BaZnSbF (P4/nmm) was studied in r2SCAN, where its field gradient Vzz (F) equals 0.05 ×10²¹ V/m² and its field gradient's asymmetry (F) equals 0.00.
Within r²SCAN+rVV10, C<sub>7</sub>H<sub>7</sub>NO<sub>4</sub> (Pna2<sub>1</sub>) is found to have a field gradient Vzz (N) of -2.23 ×10²¹ V/m², a field gradient's asymmetry (N) of 0.20, a quadrupole coupling size (N) of 1.10 MHz and a highest NQR line (N) of 0.880 MHz.
LaSnF7 (P21) was studied in r2SCAN, where its field gradient Vzz (La) equals -7.73 ×10²¹ V/m², its field gradient's asymmetry (La) equals 0.97, its quadrupole coupling size (La) equals 38.5 MHz, its highest NQR line (La) equals 7.42 MHz, its field gradient Vzz (Sn) equals -1.35 ×10²¹ V/m² and its field gradient's asymmetry (Sn) equals 0.97.
Within r²SCAN+rVV10, Bi<sub>2</sub>Te<sub>3</sub> (R-3c) is found to have a field gradient Vzz (Bi) of -0.103 ×10²¹ V/m², a field gradient's asymmetry (Bi) of 0.00, a quadrupole coupling size (Bi) of 1.05 MHz, a highest NQR line (Bi) of 0.175 MHz, a field gradient Vzz (Te) of -25.4 ×10²¹ V/m² and a field gradient's asymmetry (Te) of 0.18.
Within r²SCAN+rVV10, Rb<sub>2</sub>BeTe<sub>2</sub> (Ibam) is found to have a field gradient Vzz (Rb) of -2.35 ×10²¹ V/m², a field gradient's asymmetry (Rb) of 0.80, a quadrupole coupling size (Rb) of 7.57 MHz, a highest NQR line (Rb) of 4.17 MHz, a field gradient Vzz (Be) of 0.039 ×10²¹ V/m² and a field gradient's asymmetry (Be) of 0.44.
Within r2SCAN, Hf<sub>4</sub>CoZn<sub>3</sub> (P4/mmm) is found to have a field gradient Vzz (Co) of -1.82 ×10²¹ V/m², a field gradient's asymmetry (Co) of 0.00, a quadrupole coupling size (Co) of 18.5 MHz and a highest NQR line (Co) of 3.96 MHz.
Within r2SCAN, KNa<sub>4</sub>CuO<sub>2</sub>Te (P4/mmm) is found to have a field gradient Vzz (K) of -1.91 ×10²¹ V/m², a field gradient's asymmetry (K) of 0.00, a quadrupole coupling size (K) of 2.79 MHz, a highest NQR line (K) of 1.40 MHz, a field gradient Vzz (Na) of -2.47 ×10²¹ V/m² and a field gradient's asymmetry (Na) of 0.10.
CsKZrSe<sub>3</sub> (C2/c) was studied in r²SCAN+rVV10, where its field gradient Vzz (Cs) equals -4.47 ×10²¹ V/m², its field gradient's asymmetry (Cs) equals 0.18, its quadrupole coupling size (Cs) equals 0.371 MHz, its highest NQR line (Cs) equals 0.079 MHz, its field gradient Vzz (K) equals 1.13 ×10²¹ V/m² and its field gradient's asymmetry (K) equals 0.76.
Hf3Mn2Co7 (R-3m) was studied in r2SCAN, where its field gradient Vzz (Mn) equals -2.84 ×10²¹ V/m², its field gradient's asymmetry (Mn) equals 0.00, its quadrupole coupling size (Mn) equals 22.7 MHz and its highest NQR line (Mn) equals 6.80 MHz.
Within r2SCAN, SrAl<sub>2</sub>Si<sub>2</sub>O<sub>8</sub> (P2<sub>1</sub>/c) is found to have a field gradient Vzz (Sr) of 4.50 ×10²¹ V/m², a field gradient's asymmetry (Sr) of 0.73, a quadrupole coupling size (Sr) of 33.2 MHz and a highest NQR line (Sr) of 5.28 MHz.
TiNi4Pt7 (P-1) was studied in r2SCAN, where its field gradient Vzz (Ti) equals 2.12 ×10²¹ V/m², its field gradient's asymmetry (Ti) equals 0.43, its quadrupole coupling size (Ti) equals 12.6 MHz and its highest NQR line (Ti) equals 2.66 MHz.
VMo<sub>4</sub>Rh<sub>5</sub> (Pmmm) was studied in r2SCAN, where its field gradient Vzz (V) equals 1.64 ×10²¹ V/m², its field gradient's asymmetry (V) equals 0.84, its quadrupole coupling size (V) equals 2.06 MHz and its highest NQR line (V) equals 0.408 MHz.
Within r2SCAN, Mg<sub>2</sub>ZrRh<sub>2</sub> (Cmmm) is found to have a field gradient Vzz (Mg) of -0.67 ×10²¹ V/m², a field gradient's asymmetry (Mg) of 0.87, a quadrupole coupling size (Mg) of 3.24 MHz, a highest NQR line (Mg) of 0.877 MHz, a field gradient Vzz (Zr) of -0.76 ×10²¹ V/m² and a field gradient's asymmetry (Zr) of 0.43.
La<sub>2</sub>Ir<sub>4</sub>CuGe<sub>3</sub> (P-4m2) was studied in r2SCAN, where its field gradient Vzz (La) equals 2.50 ×10²¹ V/m², its field gradient's asymmetry (La) equals 0.99, its quadrupole coupling size (La) equals 12.5 MHz, its highest NQR line (La) equals 2.39 MHz, its field gradient Vzz (Cu) equals -1.27 ×10²¹ V/m² and its field gradient's asymmetry (Cu) equals 0.00.
Within r2SCAN, V3Ru4Ge (R-3m) is found to have a field gradient Vzz (Ge) of -0.13 ×10²¹ V/m², a field gradient's asymmetry (Ge) of 0.00, a quadrupole coupling size (Ge) of 0.623 MHz and a highest NQR line (Ge) of 0.104 MHz.
La<sub>2</sub>NiSi<sub>3</sub> (Fmmm) was studied in r2SCAN, where its field gradient Vzz (Ni) equals 3.09 ×10²¹ V/m², its field gradient's asymmetry (Ni) equals 0.03, its quadrupole coupling size (Ni) equals 12.1 MHz and its highest NQR line (Ni) equals 6.06 MHz.